First-principles data

Q: What does r2SCAN give for Nb3C2 in P-3m1, trigonal?
A: The n(Nb 4d) per atom summed over filled states is 4.0, the barycentre of the filled part of the Nb 4d band referenced to the Fermi energy is -3.27 eV, the n(C 2p) per atom summed over filled states is 3.2 and the barycentre of the filled part of the C 2p band referenced to the Fermi energy is -4.51 eV.

Q: What does r2SCAN give for In3Ga2 in C2/c, monoclinic?
A: The n(Ga 4p) per atom summed over filled states is 2.1 and the barycentre of the filled part of the Ga 4p band referenced to the Fermi energy is -3.42 eV.

Task: estimate the r2SCAN result for CaB5O7F3 in Cmc2_1, orthorhombic.
Answer: n(B 2p) per atom summed over filled states 1.0, occupied B 2p band center relative to the valence band maximum -5.15 eV, n(O 2p) per atom summed over filled states 4.9, occupied O 2p band center relative to the valence band maximum -2.96 eV, n(F 2p) per atom summed over filled states 5.6 and occupied F 2p band center relative to the valence band maximum -3.56 eV

Task: estimate the r2SCAN result for Y2Au3Si in Pmm2.
Answer: n(Y 4d) per atom summed over filled states 2.1, barycentre of the filled part of the Y 4d band referenced to the Fermi energy -2.95 eV, n(Au 5d) per atom summed over filled states 9.6, barycentre of the filled part of the Au 5d band referenced to the Fermi energy -5.19 eV, n(Si 3p) per atom summed over filled states 3.2 and barycentre of the filled part of the Si 3p band referenced to the Fermi energy -3.26 eV

Task: estimate the r2SCAN result for SrPd4Ag2 in I4/mmm, tetragonal.
Answer: n(Pd 4d) per atom summed over filled states 9.6, barycentre of the filled part of the Pd 4d band referenced to the Fermi energy -2.05 eV, n(Ag 4d) per atom summed over filled states 9.8 and barycentre of the filled part of the Ag 4d band referenced to the Fermi energy -4.40 eV

Task: estimate the r2SCAN result for Ca2CoB10 in Pbam, orthorhombic.
Answer: n(Co 3d) per atom summed over filled states 7.6, barycentre of the filled part of the Co 3d band referenced to the Fermi energy -2.76 eV, n(B 2p) per atom summed over filled states 2.6 and barycentre of the filled part of the B 2p band referenced to the Fermi energy -4.45 eV

Q: What does r2SCAN give for CaThV2O8 in I-4m2?
A: The n(O 2p) per atom summed over filled states is 4.8 and the occupied O 2p band center relative to the valence band maximum is -1.80 eV.

Q: What does r2SCAN give for La2Ce3YN6 in C2/m, monoclinic?
A: The n(Ce 4f) per atom summed over filled states is 1.0, the barycentre of the filled part of the Ce 4f band referenced to the Fermi energy is -1.07 eV, the n(Y 4d) per atom summed over filled states is 1.4, the barycentre of the filled part of the Y 4d band referenced to the Fermi energy is -2.65 eV, the n(N 2p) per atom summed over filled states is 4.0 and the barycentre of the filled part of the N 2p band referenced to the Fermi energy is -2.71 eV.

Q: What does r2SCAN give for LaMgAu2Ga2 in P-3m1, trigonal?
A: The n(La 5d) per atom summed over filled states is 2.1, the barycentre of the filled part of the La 5d band referenced to the Fermi energy is -2.26 eV, the n(La 4f) per atom summed over filled states is 0.1, the barycentre of the filled part of the La 4f band referenced to the Fermi energy is -1.79 eV, the n(Au 5d) per atom summed over filled states is 9.6 and the barycentre of the filled part of the Au 5d band referenced to the Fermi energy is -5.15 eV.

Q: What does r2SCAN give for La5Co2Pt in I4/mcm, tetragonal?
A: The n(La 5d) per atom summed over filled states is 2.3, the barycentre of the filled part of the La 5d band referenced to the Fermi energy is -1.78 eV, the n(La 4f) per atom summed over filled states is 0.2, the barycentre of the filled part of the La 4f band referenced to the Fermi energy is -1.32 eV, the n(Co 3d) per atom summed over filled states is 7.9 and the barycentre of the filled part of the Co 3d band referenced to the Fermi energy is -1.54 eV.

Task: estimate the r2SCAN result for LaNiGa11 in C2/m, monoclinic.
Answer: n(Ga 4s) per atom summed over filled states 1.1, barycentre of the filled part of the Ga 4s band referenced to the Fermi energy -5.98 eV, n(Ga 4p) per atom summed over filled states 1.9 and barycentre of the filled part of the Ga 4p band referenced to the Fermi energy -4.29 eV

Task: estimate the r2SCAN result for Ca2RuGa3 in P6_3/mmc, hexagonal.
Answer: n(Ru 4d) per atom summed over filled states 7.6, barycentre of the filled part of the Ru 4d band referenced to the Fermi energy -1.72 eV, n(Ga 4s) per atom summed over filled states 1.2, barycentre of the filled part of the Ga 4s band referenced to the Fermi energy -6.28 eV, n(Ga 4p) per atom summed over filled states 2.5 and barycentre of the filled part of the Ga 4p band referenced to the Fermi energy -2.68 eV

Task: estimate the r2SCAN+rVV10 result for La2AgBi in P4/mmm, tetragonal.
Answer: n(Bi 6s) per atom summed over filled states 1.6, barycentre of the filled part of the Bi 6s band referenced to the Fermi energy -11.00 eV, n(Bi 6p) per atom summed over filled states 3.6 and barycentre of the filled part of the Bi 6p band referenced to the Fermi energy -2.54 eV

Q: What does r2SCAN give for YGa2Al2 in I4/mmm, tetragonal?
A: The n(Y 4d) per atom summed over filled states is 2.1, the barycentre of the filled part of the Y 4d band referenced to the Fermi energy is -2.54 eV, the n(Ga 4s) per atom summed over filled states is 1.0, the barycentre of the filled part of the Ga 4s band referenced to the Fermi energy is -7.35 eV, the n(Ga 4p) per atom summed over filled states is 2.4 and the barycentre of the filled part of the Ga 4p band referenced to the Fermi energy is -3.75 eV.

Task: estimate the r2SCAN result for TaNb2Ru in P4/mmm.
Answer: n(Ta 5d) per atom summed over filled states 4.0, barycentre of the filled part of the Ta 5d band referenced to the Fermi energy -2.02 eV, n(Nb 4d) per atom summed over filled states 4.2, barycentre of the filled part of the Nb 4d band referenced to the Fermi energy -2.42 eV, n(Ru 4d) per atom summed over filled states 7.2 and barycentre of the filled part of the Ru 4d band referenced to the Fermi energy -2.95 eV

Q: What does r2SCAN give for Zr2NiPtSn2 in Pm?
A: The n(Zr 4d) per atom summed over filled states is 3.0, the occupied Zr 4d band center relative to the valence band maximum is -2.10 eV, the n(Ni 3d) per atom summed over filled states is 8.8, the occupied Ni 3d band center relative to the valence band maximum is -2.05 eV, the n(Pt 5d) per atom summed over filled states is 8.9 and the occupied Pt 5d band center relative to the valence band maximum is -3.90 eV.

Task: estimate the r2SCAN result for TlAl(BO3)2 in R-3, rhombohedral.
Answer: n(B 2p) per atom summed over filled states 1.0, occupied B 2p band center relative to the valence band maximum -4.50 eV, n(O 2p) per atom summed over filled states 5.0 and occupied O 2p band center relative to the valence band maximum -2.84 eV

Task: estimate the r2SCAN+rVV10 result for CsLuCoSe3 in Cmcm, orthorhombic.
Answer: n(Cs 5p) per atom summed over filled states 6.0, occupied Cs 5p band center relative to the valence band maximum -8.32 eV, n(Lu 5d) per atom summed over filled states 2.0, n(Lu 4f) per atom summed over filled states 14, occupied Lu 4f band center relative to the valence band maximum -4.46 eV and n(Co 3d) per atom summed over filled states 7.5

Q: What does r2SCAN+rVV10 give for C32H26N2 in P-1, triclinic?
A: The n(C 2p) per atom summed over filled states is 2.9, the occupied C 2p band center relative to the valence band maximum is -4.65 eV, the n(H 1s) per atom summed over filled states is 0.7, the occupied H 1s band center relative to the valence band maximum is -5.74 eV, the n(N 2p) per atom summed over filled states is 3.4 and the occupied N 2p band center relative to the valence band maximum is -3.68 eV.

Task: estimate the r2SCAN result for Ba3Bi2F12 in P1, triclinic.
Answer: n(Ba 5p) per atom summed over filled states 5.9, occupied Ba 5p band center relative to the valence band maximum -8.74 eV, n(Bi 6s) per atom summed over filled states 1.8, occupied Bi 6s band center relative to the valence band maximum -6.63 eV, n(Bi 6p) per atom summed over filled states 1.0 and occupied Bi 6p band center relative to the valence band maximum -3.11 eV

Task: estimate the r2SCAN result for Ti8AuSn2 in C2/m, monoclinic.
Answer: n(Ti 3d) per atom summed over filled states 2.9, barycentre of the filled part of the Ti 3d band referenced to the Fermi energy -1.24 eV, n(Au 5d) per atom summed over filled states 9.5, barycentre of the filled part of the Au 5d band referenced to the Fermi energy -5.35 eV, n(Sn 5s) per atom summed over filled states 1.4 and barycentre of the filled part of the Sn 5s band referenced to the Fermi energy -8.13 eV

Task: estimate the r2SCAN result for NbNi4Al3 in R-3m, rhombohedral.
Answer: n(Nb 4d) per atom summed over filled states 4.4, barycentre of the filled part of the Nb 4d band referenced to the Fermi energy -3.16 eV, n(Ni 3d) per atom summed over filled states 8.9, barycentre of the filled part of the Ni 3d band referenced to the Fermi energy -2.41 eV, n(Al 3p) per atom summed over filled states 2.4 and barycentre of the filled part of the Al 3p band referenced to the Fermi energy -4.18 eV

Task: estimate the r2SCAN+rVV10 result for C16H12ClNO3 in P-1, triclinic.
Answer: n(C 2p) per atom summed over filled states 2.7, occupied C 2p band center relative to the valence band maximum -5.06 eV, n(H 1s) per atom summed over filled states 0.6, occupied H 1s band center relative to the valence band maximum -6.05 eV, n(O 2p) per atom summed over filled states 4.6 and occupied O 2p band center relative to the valence band maximum -3.93 eV

Task: estimate the r2SCAN result for ScAg2Zn9 in R-3m, rhombohedral.
Answer: n(Sc 3d) per atom summed over filled states 2.3, barycentre of the filled part of the Sc 3d band referenced to the Fermi energy -1.95 eV, n(Ag 4d) per atom summed over filled states 9.9, barycentre of the filled part of the Ag 4d band referenced to the Fermi energy -5.06 eV, n(Zn 3d) per atom summed over filled states 10 and barycentre of the filled part of the Zn 3d band referenced to the Fermi energy -8.03 eV